Simulation summary

[LDA] Ga₅Mo₂(100) [P4/mbm], 13.7 Å thick film (remark: doubtful: it includes the strain energy of another functional's geometry): surface energy per unit area = 1.82 J m-2
[MACE-MPA-0 (machine-learned potential)] body-centered cubic W(111), 3.6 Å thick film: surface energy per unit area = 3.75 J m-2 [measured: W (Im-3m): mean surface energy 2.9 J/m² (crystal-vapour)]